Computed values

formula  symmetry  system  functional  remark  result
amorphous In-Ga-Zn oxide (In:Ga:Zn = 10:1:1)  -  H atom (of a hydroxyl; nearest O at 0.990 and 1.57 Å; its O has In at 2.08 Å (which has 5 O), In at 2.20 Å (6 O), In at 2.58 Å (7 O)) at interstitial H (charge -1; as a hydroxyl; nearest metals In at 2.6 Å, In at 2.7 Å, In at 2.7 Å, In at 2.8 Å and In at 2.9 Å)  DFT (r2SCAN)  such values missed their lab check, which had only other elements; a learned potential made the glass; it may ionize in a larger cell; metals trap two of the electrons, and in HSE06 such forms are almost never as stable as charge +1  C_Q(²H) 0.207 MHz; EFG asymmetry parameter η 0.01
conversion of the adsorbed amidinate complex Al(Me-amd)I2 to surface-bound Al(Me-amd)I and I species on CoAl(110) terminated by a mixed aluminum–cobalt layer  -  Me-amd: N,N'-dimethylacetamidinate  optB88-vdW//rev-vdW-DF2  the same calculation in rev-vdW-DF2 missed its lab check; an adsorbate has partly split  ETS − EIS, with the adsorbed reactant as initial state 0.09 eV
a-Ga-Zn-O (cation ratio Ga:Zn = 5:1)  -  O atom (bonded to 2 Ga and 1 Zn at 1.86 to 2.04 Å) (the lower in coupling of 2 such), defect-free, quenched sample 2  DFT (r2SCAN)  such values missed their lab check; a learned potential made the glass  NQCC C_Q for ¹⁷O 5.38 MHz; EFG asymmetry parameter η 0.27
Pb2ZrTiO6 (PZT 50/50)  R3m  H at an interstitial site (H_i)  DD-RSH-CAM  -  dNN(H–O) at q = +1 0.97 Å; dNN(H–O) at q = 0 0.96 Å; dNN(H–Zr) at q = -1 1.94 Å
transformation of Ti(NH2)3(NHTi(NH2)3) into Ti(NH2)4 and Ti(OH)(NH2)3 by reaction with H2O under aqueous conditions  -  undissociated molecules at 1 mol/L in pure water, no explicit solvent  DLPNO-CCSD(T)/CBS//B3LYP-D4 plus ωB97M-V/SMD solvation  checked against only a few measurements  reaction Gibbs energy ΔrG at 25 °C -78.3 kJ mol⁻¹
reaction 1/2 [RhCl(CO)2]2(g) + 1/4 [AlH(CH3)2]2(g) → Rh(s) + 1/2 Al(CH3)Cl2(g) + 2 CO(g) + 1/2 CH4(g)  -  -  optB88-vdW//rev-vdW-DF2  this method missed its lab check, putting depositions too far uphill  reaction energy from total electronic energies 0.32 eV; Gibbs reaction energy at 200 °C, all gases at 1 bar each -1.25 eV; Gibbs reaction energy at 300 °C, all gases at 1 bar each -1.56 eV; Gibbs reaction energy at 400 °C, all gases at 1 bar each -1.86 eV
InGaZnO4 (space group R3m) with 6.25% Ti substitution on the Zn sublattice (7.7×10²⁰ cm⁻³)  -  crystal with Ga and Zn in separate layers, periodic array of neutral dopants, at the undoped r2SCAN lattice, no spin-orbit coupling  LAK on r2SCAN geometries  not checked against measurements  ΔE_VBM (doped minus undoped, host cores aligned) -0.070 eV; band-unfolding weight of the VBM state 79 %; Ti contribution to the valence band maximum 0.2 %; change in CBM energy due to doping, with the host atom cores as reference -0.011 eV; unfolded spectral weight of the conduction band minimum 99 %; CBM weight on Ti 0.3 %
amorphous InGaZnO4 (cooled at 3 K/ps)  -  O atom (neighbours Ga at 1.85 Å (which has 4 O), Zn at 1.96 Å (3 O), Zn at 1.99 Å (5 O); 2.73 Å from the defect) at an O vacancy (charge +1; the missing O was bonded to 1 In, 1 Ga and 1 Zn; nearest metals In at 1.8 Å, Ga at 2.2 Å, Zn at 2.2 Å, Zn at 2.8 Å and Ga at 3.0 Å)  DFT (r2SCAN)  a learned potential made the glass; it may ionize in a larger cell; this form is never the stable one in HSE06  s-projected atomic spin population (PAW sphere) 0.009 electrons; p-projected spin density integrated over the atomic PAW sphere 0.040 electrons
O-site N in amorphous In-Ga mixed oxide ([In]:[Ga] = 1:2)  -  at an O site originally bonded to Ga at 1.83 Å, In at 2.06 Å, In at 2.15 Å  DD-PBE0  a learned potential made the glass; not checked against measurements, and a related check on crystals missed; one site in one model  charge-state transition level (+1/-1) under the CBM 1.39 eV; charge-state transition level (+1/-1) referenced to the VBM 2.53 eV
beta-silicon nitride  -  B substitutional on Si neighboring a B substitutional on Si (B_Si–B_Si), charge -1, spin 1/2, about Cs symmetry, nucleus: N with 1 B at 1.60 Å and 2 Si at 1.73 Å, 2.7 Å from the atom with the most spin, mean of 2 alike  r2SCAN on HSE06 geometries  -  ¹⁴N nuclear quadrupole coupling constant -2.58 MHz; Voronoi spin population of the atom 0.017 electrons
AsH3 on θ = 0.5 ML O (threefold hollows, 2×1) on Mo(110)  -  coverage 0.89 per nm², intact  RPBE  at best metastable, as a reacted form is lower in r2SCAN+rVV10  shortest As(adsorbate)-Mo(surface) bond length 2.72 Å
α-quartz SiO2  P3221  B on Si's site, charge 0, spin 1/2, about C1 symmetry, nucleus: B with 3 O at 1.37 Å, part of the defect, 2.39 Å from the atom with the most spin  hybrid DFT (HSE06)  in a test radical the isotropic part was over 25% off the all-electron value  a_iso(¹¹B) -0.19 MHz; ¹¹B anisotropic hyperfine constant b (A∥ = a + 2b) 1.39 MHz